CH4* → CH3* + H* on Ir(111) precovered with 5.8 CH3C/nm² (surface cell area 1.03 nm²) was studied in rev-vdW-DF2, where its carbon-hydrogen distance in the activated complex (bond being broken) equals 1.47 Å, its magnitude of the TS imaginary frequency with the slab atoms held fixed equals 953 cm-1, its net atomic Bader charges summed over the adsorbate in the transition state equals -0.01 e and its ZPE correction to the forward barrier equals -0.12 eV.
the conversion of adsorbed CH3C(C)C(CH2)O and adsorbed oxygen into adsorbed CH3C(C)C(CH)O and adsorbed OH on Ru(0001) was studied in rev-vdW-DF2, where its carbon-hydrogen distance in the activated complex (bond being broken) equals 1.51 Å, its r(H···O) of the newly forming bond in the transition structure equals 1.14 Å, its magnitude of the TS imaginary frequency with the slab atoms held fixed equals 1092 cm-1, its net atomic Bader charges summed over the adsorbate in the transition state equals -1.64 e and its ZPE correction to the forward barrier equals -0.18 eV.
Within rev-vdW-DF2, the conversion of adsorbed CH2C(O)CHO and adsorbed oxygen into adsorbed CH2C(O)CO and adsorbed OH on Cu(111) is found to have a carbon-hydrogen distance in the activated complex (bond being broken) of 1.40 Å, a r(H···O) of the newly forming bond in the transition structure of 1.24 Å, a magnitude of the TS imaginary frequency with the slab atoms held fixed of 1480 cm-1, a net atomic Bader charges summed over the adsorbate in the transition state of -1.30 e and a ZPE correction to the forward barrier of -0.22 eV.
Within rev-vdW-DF2, the conversion of adsorbed CH3NC(CH3)O and adsorbed oxygen into adsorbed CH3C(O)NCH2 and adsorbed OH on Rh(111) is found to have a carbon-hydrogen distance in the activated complex (bond being broken) of 1.44 Å, a r(H···O) of the newly forming bond in the transition structure of 1.44 Å, a magnitude of the TS imaginary frequency with the slab atoms held fixed of 1401 cm-1, a net atomic Bader charges summed over the adsorbate in the transition state of -1.02 e and a ZPE correction to the forward barrier of -0.18 eV.
Within rev-vdW-DF2, CH2CHCH2* -> CH2CHCH* + H* on δ-Ni2Si(100) with Ni termination, in the b < a < c setting is found to have a carbon-hydrogen distance in the activated complex (bond being broken) of 1.99 Å, a magnitude of the TS imaginary frequency with the slab atoms held fixed of 341 cm-1, a net atomic Bader charges summed over the adsorbate in the transition state of -0.42 e and a ZPE correction to the forward barrier of -0.17 eV.
the reaction CH3CH2C(O)CCHCHCH* → CH3CH2C(O)CCHCHC* + H* on Co(0001) was studied in rev-vdW-DF2, where its carbon-hydrogen distance in the activated complex (bond being broken) equals 1.66 Å, its magnitude of the TS imaginary frequency with the slab atoms held fixed equals 758 cm-1, its net atomic Bader charges summed over the adsorbate in the transition state equals -1.40 e and its ZPE correction to the forward barrier equals -0.12 eV.
Within rev-vdW-DF2, the reaction C6H6* → cyclo[CCHCHCHCHCH]* + H* on Mo(111) is found to have a carbon-hydrogen distance in the activated complex (bond being broken) of 1.78 Å, a magnitude of the TS imaginary frequency with the slab atoms held fixed of 697 cm-1, a net atomic Bader charges summed over the adsorbate in the transition state of -1.09 e and a ZPE correction to the forward barrier of -0.11 eV.
Within rev-vdW-DF2, HCO(ads) → CO(ads) + H(ads) on NiAl(110) with mixed Al/Ni termination is found to have a carbon-hydrogen distance in the activated complex (bond being broken) of 1.43 Å, a magnitude of the TS imaginary frequency with the slab atoms held fixed of 509 cm-1, a net atomic Bader charges summed over the adsorbate in the transition state of -0.66 e and a ZPE correction to the forward barrier of -0.16 eV.